Calculated properties

Pt6Co5Mo (Immm, no. 71) by PBEsol+DMFT → computed band gap 0.00 eV